Simulation summary

HSE06 predicts that the complex formed by substitutional W on the Hf site and substitutional Sc on the Hf site in monoclinic HfO2 (charge +2, spin 1/2, about C1 symmetry, nucleus: W with 7 O at 1.85 to 2.25 Å, part of the defect, 3.66 Å from the atom with the most spin) (remark: transition-metal guests' couplings missed their lab check; the PAW potential made test molecules' isotropic parts too large; the isotropic part lacks core polarization; in a test radical the isotropic part was over 25% off the all-electron value) has an A_iso(¹⁸³W) of -0.95 MHz.